First-principles data

rock salt ZnO, -0.5% uniaxial strain along [111]
functional: PBEsol+D3(BJ)
remark: doubtful
hole conductivity effective mass (directional harmonic mean): 0.747 mₑ
experiment: unstrained ZnO (wurtzite, P63mc): hole mass 0.59 m_e

In$_{3}$Sc$_{4}$N$_{7}$ in No. 139, -1% biaxial strain in the (001) plane
functional: PBEsol
hole conductivity effective mass (directional harmonic mean): 0.471 mₑ
strain energy per atom: 2.991 meV atom⁻¹
mean biaxial stress (tension positive): -3.960 GPa

PdS$_{2}$Br$_{6}$ in No. 2
functional: rSCAN
remark: doubtful
hole conductivity effective mass (directional harmonic mean): 1.529 mₑ

Ge$_{2}$SnSiO$_{8}$ in No. 44
functional: r2SCAN
hole conductivity effective mass (directional harmonic mean): 1.338 mₑ

C$_{8}$H$_{4}$Cl$_{2}$N$_{2}$ in No. 15
functional: r2SCAN+D3(BJ)
remark: doubtful
hole conductivity effective mass (directional harmonic mean): 1.928 mₑ

SrZn2O3 in Immm
functional: r2SCAN
hole conductivity effective mass (directional harmonic mean): 1.042 mₑ

ZnAg$_{2}$SiS$_{4}$ in No. 7, +1% uniaxial strain along [001]
functional: PBEsol
hole conductivity effective mass (directional harmonic mean): 0.797 mₑ
strain energy per atom: 0.341 meV atom⁻¹
uniaxial normal stress (compression negative): 0.582 GPa

As$_{2}$SSe$_{2}$ in No. 12, at 1 GPa
functional: r2SCAN+D3(BJ)
hole conductivity effective mass (directional harmonic mean): 0.431 mₑ
median optical excitation energy: 2.967 eV

ordered Ba$_{0.25}$Ca$_{0.75}$Te in No. 65
functional: MS-PBEl
hole conductivity effective mass (directional harmonic mean): 0.388 mₑ

ZnCdMgSe$_{3}$ in No. 186, at 1.5 GPa
functional: GLLB-SC
hole conductivity effective mass (directional harmonic mean): 0.536 mₑ

Mo$_{2}$WSe$_{6}$ in No. 187, +3% biaxial strain in the (0001) plane
functional: rMGGAC
hole conductivity effective mass (directional harmonic mean): 0.913 mₑ

C$_{3}$H$_{5}$AuIN in No. 11
functional: PBEsol+D3(BJ)
remark: doubtful
hole conductivity effective mass (directional harmonic mean): 2.190 mₑ

C$_{10}$H$_{24}$As$_{2}$O$_{4}$ in No. 12
functional: HSE06+D3(BJ)
remark: doubtful
hole conductivity effective mass (directional harmonic mean): 1.588 mₑ

MgCN$_{2}$ in No. 166, -0.5% biaxial strain in the (11-20) plane
functional: SCAN+rVV10
hole conductivity effective mass (directional harmonic mean): 1.170 mₑ

Cd4Mg3S2Se5 in R3m
functional: r2SCAN
hole conductivity effective mass (directional harmonic mean): 0.625 mₑ

FeLiBr$_{2}$I$_{2}$ in No. 5, +0.75% biaxial strain in the (001) plane
functional: HSEsol
hole conductivity effective mass (directional harmonic mean): 3.256 mₑ
maximum site-projected spin moment: 3.952 μB

Sn8TeO7 in Cm
functional: SOGGA
hole conductivity effective mass (directional harmonic mean): 0.824 mₑ

C4H3N3 in Pc, +3% uniaxial strain along [001]
functional: r2SCAN+D3(BJ)-ATM
hole conductivity effective mass (directional harmonic mean): 5.326 mₑ
strain energy per atom: 1.352 meV atom⁻¹
uniaxial normal stress (compression negative): 1.292 GPa

SnCd$_{2}$SiP$_{4}$ in No. 82
functional: WC
hole conductivity effective mass (directional harmonic mean): 0.257 mₑ

Pb$_{4}$H$_{6}$Cl$_{10}$Si$_{4}$ in No. 2
functional: GLLB-SC
remark: doubtful
hole conductivity effective mass (directional harmonic mean): 9.292 mₑ

Al$_{3}$Ga$_{2}$PAs$_{4}$ in No. 44, on the lattice of In2Al3PAs4
functional: PBEsol
hole conductivity effective mass (directional harmonic mean): 0.144 mₑ

ordered Rb$_{0.5}$K$_{0.5}$P$_{3}$ in No. 97
functional: MGGAC
remark: doubtful
hole conductivity effective mass (directional harmonic mean): 0.504 mₑ

PbSrAsBr in R3m, on the lattice of PbSrPBr
functional: rev-vdW-DF2
hole conductivity effective mass (directional harmonic mean): 0.586 mₑ
median optical excitation energy: 3.822 eV

N in Immm, at 1.5 GPa
functional: MS0
remark: doubtful
hole conductivity effective mass (directional harmonic mean): 4.453 mₑ